Simulation summary

r²SCAN+rVV10 gives I-42d AgInSe2(110) with an I-42d ZnSnAs2(110) overlayer (remark: not checked against measurements) a valence-band edge of ZnSnAs2 above that of AgInSe2 of 0.43 eV and a conduction-band edge of ZnSnAs2 above that of AgInSe2 of 0.36 eV. r²SCAN+rVV10 with HSE06 band edges gives F-43m YNiBi(110) with a P-3m1 CaO2H2(0001) overlayer a valence-band edge of CaO2H2 above that of YNiBi of -5.29 eV and a conduction-band edge of CaO2H2 above that of YNiBi of 0.63 eV. HSE gives F-43m CdSe(110) with an I-42d ZnSnAs2(110) overlayer (remark: not checked against measurements) a valence-band edge of ZnSnAs2 above that of CdSe of 0.91 eV and a conduction-band edge of ZnSnAs2 above that of CdSe of 0.18 eV. r²SCAN+rVV10 with HSE06 band edges predicts that F-43m GaN(110) on Cmc21 Sr2Nb2O7(010) has a valence-band edge of GaN above that of Sr2Nb2O7 of 1.46 eV and a conduction-band edge of GaN above that of Sr2Nb2O7 of 0.41 eV. r²SCAN+rVV10 with HSE06 band edges predicts that F-43m GaN(110) on P42/mnm MgF2(100) has a valence-band edge of GaN above that of MgF2 of 4.03 eV and a conduction-band edge of GaN above that of MgF2 of -2.60 eV. r²SCAN+rVV10 with HSE06 band edges gives Pnnm FeAs2(101) with a P-4m2 InGaAs2(001) [zincblende (100)] overlayer a valence-band edge of InGaAs2 above that of FeAs2 of -0.02 eV and a conduction-band edge of InGaAs2 above that of FeAs2 of -0.79 eV. r²SCAN+rVV10 with HSE06 band edges gives P63mc CdSe(10-10) with an I4/mmm Ba2SnO4(001) overlayer a valence-band edge of Ba2SnO4 above that of CdSe of -1.23 eV and a conduction-band edge of Ba2SnO4 above that of CdSe of 1.73 eV. r²SCAN+rVV10 with HSE06 band edges predicts that P-3m1 HfS2(0001) with a R-3m Ca2Pt3O8(0001) overlayer has a valence-band edge of Ca2Pt3O8 above that of HfS2 of 0.58 eV and a conduction-band edge of Ca2Pt3O8 above that of HfS2 of 1.69 eV.